First-principles data

- Si, oxygen at an interstitial site complexed with a single vacancy (O_i–Vac_Si), charge +1, spin 1/2, about C2v symmetry, nucleus: Si with 4 Si at 2.35 to 2.38 Å, 3.63 Å from the atom with the most spin, mean of 2 alike: DD-PBE0 on HSE06 geometries site spin magnetisation (Voronoi-cell integration) 0.016 electrons
- 4H-SiC, boron at an interstitial site (B_i), 4H polytype, charge +2, spin 1/2, about C3v symmetry, nucleus: C with 1 B at 1.67 Å and 4 Si at 1.94 to 2.02 Å, 1.67 Å from the atom with the most spin, mean of 3 alike: r²SCAN on HSE06 geometries site spin magnetisation (Voronoi-cell integration) 0.043 electrons